r²SCAN run on Ca₅YAu₆ (#71) finished: real relative permittivity (n² − k²) at 633 nm = -5.8, imaginary part of the dielectric function at 633 nm = 3.5
r²SCAN run on MnNi3Zn4 (Immm) finished: real relative permittivity (n² − k²) at 633 nm = -10, imaginary part of the dielectric function at 633 nm = 19
r²SCAN run on CaRhPtGe₂ (#119) finished: real relative permittivity (n² − k²) at 633 nm = -3.3, imaginary part of the dielectric function at 633 nm = 16
r²SCAN run on SrSc₄Ag₅ (#123) finished: real relative permittivity (n² − k²) at 633 nm = -2.4, imaginary part of the dielectric function at 633 nm = 8.2
r²SCAN run on TaFe₂Ni (#123) finished: real relative permittivity (n² − k²) at 633 nm = 12, imaginary part of the dielectric function at 633 nm = 28
r²SCAN run on Sc₅HfZr₂ (#55) finished: real relative permittivity (n² − k²) at 633 nm = -4.2, imaginary part of the dielectric function at 633 nm = 15
r²SCAN run on TiV2W5 (I4/mmm) finished: real relative permittivity (n² − k²) at 633 nm = -1.2, imaginary part of the dielectric function at 633 nm = 25
r²SCAN run on V₅Si (#65) finished: real relative permittivity (n² − k²) at 633 nm = 5.2, imaginary part of the dielectric function at 633 nm = 23
r²SCAN run on Y₄AuPSe₂ (#10) finished: real relative permittivity (n² − k²) at 633 nm = 1.9, imaginary part of the dielectric function at 633 nm = 5.0
r²SCAN run on Y₂NiIr₃P₄ (#115) finished: real relative permittivity (n² − k²) at 633 nm = 0.81, imaginary part of the dielectric function at 633 nm = 12
r²SCAN run on PtGaAl (#216) finished: real relative permittivity (n² − k²) at 633 nm = -16, imaginary part of the dielectric function at 633 nm = 4.7
r²SCAN run on BaNi₂Al₉ (#191) finished: real relative permittivity (n² − k²) at 633 nm = -5.5, imaginary part of the dielectric function at 633 nm = 37
r²SCAN run on Ca₂PtZn (#123) finished: real relative permittivity (n² − k²) at 633 nm = -11, imaginary part of the dielectric function at 633 nm = 11
r²SCAN run on Ba5Mg4Zn (P4/mmm) finished: real relative permittivity (n² − k²) at 633 nm = -1.9, imaginary part of the dielectric function at 633 nm = 13
r²SCAN run on Mg₂Rh₅B₃ (#127) finished: real relative permittivity (n² − k²) at 633 nm = 3.9, imaginary part of the dielectric function at 633 nm = 15
r²SCAN run on Zr₃Ni₃Ga₈ (#12) finished: real relative permittivity (n² − k²) at 633 nm = 7.2, imaginary part of the dielectric function at 633 nm = 24
r²SCAN run on HfFe₄P₁₂ (#204) finished: real relative permittivity (n² − k²) at 633 nm = 18, imaginary part of the dielectric function at 633 nm = 16
r²SCAN run on Sr₂Pt₂Cd (#71) finished: real relative permittivity (n² − k²) at 633 nm = -0.62, imaginary part of the dielectric function at 633 nm = 10
r²SCAN run on Pd2RhGe (Fmmm) finished: real relative permittivity (n² − k²) at 633 nm = -1.8, imaginary part of the dielectric function at 633 nm = 28
r²SCAN run on Pd₈Zn₃As₂ (#65) finished: real relative permittivity (n² − k²) at 633 nm = -6.3, imaginary part of the dielectric function at 633 nm = 17
r²SCAN run on Ni2IrPt2 (R-3m) finished: real relative permittivity (n² − k²) at 633 nm = -18, imaginary part of the dielectric function at 633 nm = 22
r²SCAN run on Sc3Mo (Pnma) finished: real relative permittivity (n² − k²) at 633 nm = -0.52, imaginary part of the dielectric function at 633 nm = 29
r²SCAN run on LaRhIn (#12) finished: real relative permittivity (n² − k²) at 633 nm = 1.5, imaginary part of the dielectric function at 633 nm = 21
r²SCAN run on Pd₂PtSb₄ (#12) finished: real relative permittivity (n² − k²) at 633 nm = -7.5, imaginary part of the dielectric function at 633 nm = 25
r²SCAN run on AgGaAl₁₄ (#38) finished: real relative permittivity (n² − k²) at 633 nm = -57, imaginary part of the dielectric function at 633 nm = 26
r²SCAN run on PdPtCuGe (#216) finished: real relative permittivity (n² − k²) at 633 nm = -6.6, imaginary part of the dielectric function at 633 nm = 10
r²SCAN run on BaMg₂Au (#63) finished: real relative permittivity (n² − k²) at 633 nm = -3.6, imaginary part of the dielectric function at 633 nm = 13
r²SCAN run on MgNi₅Ga₄ (#123) finished: real relative permittivity (n² − k²) at 633 nm = -0.41, imaginary part of the dielectric function at 633 nm = 9.4
r²SCAN run on V₅MoAl₂ (#115) finished: real relative permittivity (n² − k²) at 633 nm = -2.6, imaginary part of the dielectric function at 633 nm = 31
r²SCAN run on CePaN₂ (#166) finished: real relative permittivity (n² − k²) at 633 nm = -0.76, imaginary part of the dielectric function at 633 nm = 6.7
r²SCAN run on La₂Au₃GaAl₄ (#115) finished: real relative permittivity (n² − k²) at 633 nm = -0.67, imaginary part of the dielectric function at 633 nm = 16
r²SCAN run on Sr₂NiGa₃Ge₄ (#115) finished: real relative permittivity (n² − k²) at 633 nm = -3.3, imaginary part of the dielectric function at 633 nm = 17